We ran GGA-PBEsol on InAlPAs (Pmm2) (-1% biaxial strain in the (001) plane) (remark: doubtful) and found that its conduction-band effective mass is 0.30 m0. We ran SCAN on InAl2PAs2 (P3m1) and found that its conduction-band effective mass is 0.34 m0. We ran GLLB-SC on cubic Ba3CdF8 (Pm-3m) and found that its conduction-band effective mass is 0.79 m0. We ran GGA-PBE on cubic indium monophosphide (F-43m) (uniaxial strain ε = -1.2% along [111]) and found that its conduction-band effective mass is 0.04 m0. In experiments on unstrained InP (F-43m), the electron mass is 0.08 m_e (300 K). We ran WC on 2H-silver gallate and found that its conduction-band effective mass is 0.31 m0. When rhombohedral GaBP2 (R3m) is calculated with GGA-PBEsol, the conduction-band effective mass is 0.31 m0. When Ag2AlGaTe4 (I-4) is calculated with PBE+D3, the conduction-band effective mass is 0.09 m0. When cubic Li4H3I (Pm-3m) is calculated with DFT-LDA, the conduction-band effective mass is 0.62 m0. We ran GGA-PBE on GaAlP2 (P-4m2) (remark: doubtful) and found that its conduction-band effective mass is 0.52 m0. When tetragonal ordered Cd0.5Zn0.5S (P-4m2) is calculated with rev-vdW-DF2, the conduction-band effective mass is 0.13 m0. We ran PBE+D3 on trigonal magnesium germanium nitride (P3m1) (ε_biax = -1.5% in the (0001) plane) (remark: doubtful: the gap is so narrow that the bands may be inverted) and found that its conduction-band effective mass is 0.12 m0. We ran r²SCAN on cristobalite-type boron orthophosphate (I-4) ((001) biaxial strain, ε∥ = +1.5%, ε⊥ = 0) and found that its conduction-band effective mass is 0.56 m0.